isolated slab with 5 metal-atom layers built from bulk ferroelectric Pca21 ZrO$_2$ in the (111) orientation, polar axis along c, 3 NH$_3$ adsorbed on each surface per 46 Å² cell; r2SCAN+rVV10 (remark: not checked against measurements; the lowest empty level may be a vacuum state; sensitive to the arrangement of H; the k-mesh can miss a band edge); electron affinity (polarization's positive face) 0.59 eV; electron affinity (polarization's negative face) 1.90 eV; calculated band gap (counting any surface states) 2.5 eV
M-phase (P21/c) HfO$_2$ (-101) film with 8 layers of metal ions and vacuum on both sides, surface loading of 1 HF for every 35 Å² of each face; HSE06 on r2SCAN+rVV10 geometries (remark: not checked against measurements; sensitive to the arrangement of H; the k-mesh can miss a band edge); electron affinity (from the bulk band edge, mean of both faces) 2.80 eV
isolated slab with 6 metal-atom layers built from bulk ferroelectric Pca21 Hf$_{0.5}$Zr$_{0.5}$O$_2$ in the (001) orientation, polar axis c, Hf and Zr in alternate planes, at +1.5% biaxial strain, with 1 × (OH⁻ added on the positive face and H⁺ added on the negative face) per 27 Å² cell; HSE06 on r2SCAN+rVV10 geometries (remark: not checked against measurements; sensitive to the arrangement of H; the k-mesh can miss a band edge); electron affinity (from the bulk band edge, polarization's positive face) 1.92 eV; electron affinity (from the bulk band edge, polarization's negative face) 1.51 eV